DFT results

wurtzite GaN co-doped with Li (8.33% of cation sites) and Ti (16.7% of cation sites), stress-free, one quasi-random Ga36Ti8Li4N48 cell | r²SCAN+rVV10 (remark: not checked against measurements) | a lattice parameter: 3.206 Å | unit-cell dimension along the c axis: 5.149 Å
SiO2/Si3N4 interface, Si atom (bonded to 1 O at 1.62 Å and 3 N at 1.68 to 1.77 Å; bonded to the added O; 2.2 Å into the amorphous Si3N4 from the interface) at interstitial O (charge 0; 2.4 Å into the amorphous Si3N4 from the interface) in a stack | PBEsol ΔSCF on HSE06 geometries (remark: atoms' shifts narrowly missed their lab check; one small model of the interface; atoms move off their sites; the frozen core made Si's shifts 12% too large in test molecules) | Si 2p chemical shift relative to the same atom in the absence of the defect: -0.39 eV | initial-state Si 2p binding energy shift relative to the same atom in the defect-free structure: -0.73 eV | final-state component of the Si 2p CLS vs. the same atom in the defect-free cell: 0.34 eV
InP (F-43m) with N on 3.12% of the P sites (6.1×10²⁰ cm⁻³), periodic array of neutral dopants, at the undoped r2SCAN+rVV10 lattice, no spin-orbit coupling | TASK on r²SCAN geometries (remark: the same calculation in HSE06 missed its lab check) | theoretical doping-induced change in the separation of the host-like conduction and valence band edges: -0.496 eV
single indium adatom at an A-type step, with its square microfacet, on Cu(111) | transition-state theory on r²SCAN+rVV10 (remark: this method missed its lab check on barriers) | downhill hop rate across the step edge, per path, 25 °C: 1.4e+07 s⁻¹ | downhill hop rate across the step edge, per path, 100 °C: 1.3e+08 s⁻¹ | downhill hop rate across the step edge, per path, 250 °C: 1.6e+09 s⁻¹ | downhill hop rate across the step edge, per path, 400 °C: 6.5e+09 s⁻¹
beta-gallia in C2/m, Re at the Ga position, on the Ga site with 6 O neighbours at a mean 2.00 Å, net spin 0 μB at charge +4 and 1 μB at charge +3, in a metastable form at charge +4 | HSE06 hybrid DFT (remark: the host also self-traps holes; such energies were too low in their lab check) | Franck-Condon photoionization energy for hole release from charge +4: 1.59 eV
zinc blende indium(III) phosphide in F-43m, complex of a vacancy on the P sublattice and Be at the In position, charge +2, atom: Be with 3 P at 2.14 Å, part of the defect | r²SCAN ΔSCF (remark: such values missed their lab check, which had only other elements; one k-point can split like atoms by about 0.3 eV) | Be 1s core-level binding energy shift relative to substitutional Be on the In site in charge state -1: 0.99 eV
H elimination from adsorbed SiH3CH3 to adsorbed SiH2CH3 on Si-terminated PtSi(011) (lattice axes b < a < c) carrying 15.8 preadsorbed Si/nm², 1.58 nm² cell | harmonic transition-state theory on optB88-vdW//rev-vdW-DF2 (remark: the same calculation in rev-vdW-DF2 missed its lab check on clean surfaces' barriers; the surface itself rearranges; the layer rearranges into a lower form than its reference; an adsorbed state may be short-lived; the search may have missed a lower arrangement of the layer) | lg(k_rev/s⁻¹) at 300 °C, site-normalised, unit coverages: -6.8
zinc blende gallium(III) arsenide in F-43m, Mn at the Ga position, charge 0, spin 2, about C3v symmetry, nucleus: As with 3 Ga at 2.43 to 2.44 Å and 1 Mn at 2.52 Å, 2.52 Å from the atom with the most spin | r²SCAN on HSE06 geometries | quadrupole coupling constant e²qQ/h of ⁷⁵As: -28.4 MHz | atomic spin population (Voronoi partitioning): -0.102 electrons
β-Si3N4(0001) with respective NH2 and NH surface densities of 6.0 and 6.0 nm⁻², reaction N-H* + Ta(OEt)5 → N-Ta(OEt)4* + EtOH (first ligand exchange), 1.50 nm² cell | r²SCAN+rVV10 (remark: this method missed its lab check on barriers) | energy barrier relative to the adsorbed reactants: 0.87 eV | ETS relative to the separated reactants: -0.60 eV | reverse activation energy relative to the adsorbed products: 0.19 eV | overall ΔE‡ including the desorption step (greatest rise from any state to any that follows it): 1.27 eV
the reaction Pt(acac)2(g) + 4 chd(g) → Pt(s) + 2 Hacac(g) + 4 C6H6(g) + 3 H2(g), Hacac: acetylacetone (enol), acac: acetylacetonate, chd: 1,3-cyclohexadiene | r²SCAN+rVV10//rev-vdW-DF2 (remark: this method missed its lab check, putting depositions too far uphill) | reaction energy without zero-point or thermal corrections: -2.21 eV | reaction free energy at 200 °C with each gas at 1 bar: -5.32 eV | reaction free energy at 300 °C with each gas at 1 bar: -5.83 eV | reaction free energy at 400 °C with each gas at 1 bar: -6.34 eV
SiO2(101) (α-cristobalite, 4.9 single silanols/nm²), band of the O-H stretch of weakly hydrogen-bonded OH bonded to Si (3 modes per cell) at the reacting site before the step La-O-H* + HfCl4 → La-O-HfCl3* + HCl (earlier: LaCp3 binds at O-H and loses Cp as CpH, then H2O replaces the grafted group's Cp with OH, releasing CpH (twice)), 1.6 nm² cell | rev-vdW-DF2 (remark: such values missed their lab check in r2SCAN+rVV10; other bonds also changed, which the equation doesn't show) | intensity-weighted band centre (harmonic): 3626 cm⁻¹
aqueous cleavage of the Si-N bond of Si(OSi(OH)3)(OH)2-NHSiH3 (a cluster model of nitride with silica on it) by HO2⁻ (keeping its O-O bond), 3 further explicit waters, etchant at 1 mol/L, associative path | PBE0-D3(BJ)/SMD//B3LYP-D4 (remark: this method missed its lab check) | Gibbs free energy of the product complex relative to the separated reactants at 25 °C: -38.7 kJ mol⁻¹
SiO2/4H-SiC(1-100) interface, O vacancy (charge 0; 0.3 Å into the amorphous SiO2 from the interface; nearest its centre are Si at 1.4 Å, Si at 1.5 Å and O at 2.5 Å) in a stack | PBEsol on HSE06 geometries (remark: atoms' shifts narrowly missed their lab check; one small model of the interface) | defect-induced Si 2p XPS binding energy shift in the initial-state approximation for the one atom of the lower-valued of 2 types located 3.4 Å from the center of the defect: -0.08 eV | defect-induced initial-state Si 2p binding-energy shift for one atom 3.4 Å from the defect center (higher-valued of 2 site types at that distance): 0.05 eV | defect-induced O 1s BE shift in the initial-state approximation (one atom, 3.4 Å from the defect center): 0.04 eV | defect-induced Si 2p BE shift in the initial-state approximation (one atom, 3.5 Å from the defect center): 0.02 eV | defect-induced Si 2p BE shift in the initial-state approximation (one atom, 3.6 Å from the defect center): -0.05 eV
interstitial N2 in amorphous Ga-Zn-O (Ga:Zn = 1:2), mean over sites beside voids, Fermi level at the conduction band minimum, against N2 gas | HISS (remark: a learned potential made the glass; not checked against measurements; without dispersion) | ΔEf (charge 0): 0.48 eV
amorphous indium gallium zinc oxide with an atomic ratio of In:Ga:Zn = 2:1:2, hydroxyl's O at interstitial H (charge -1; with two electrons trapped on metals) | HSE06 ΔSCF on r²SCAN geometries (remark: a learned potential made the glass; without the cell's charged background, about 0.2 eV higher per unit of positive charge; most sites may ionize in a larger cell; some sites aren't minima in HSE06; most sites include a lasting rearrangement of the glass; most sites are probably less stable than at charge +1) | O 1s XPS binding energy shift from the oxygen average of the defect-free film, mean of the 6 sites coordinated to 1 In and 2 Zn: 0.98 eV
VSi2 in P6222, free-standing 1.13 nm thick (10-10) film, 17 atomic layers, both faces Si-terminated and cut 0.64 Å above the next Si layer | RPBE on rescaled r²SCAN geometries (remark: functionals differ widely on its moments) | largest local magnetic moment on any atom: 0.20 Bohr magnetons | minimum local magnetic moment (negative if antiparallel to the largest): -0.01 Bohr magnetons | summed site magnetic moments Σm_i per 26-atom cell: 1.16 Bohr magnetons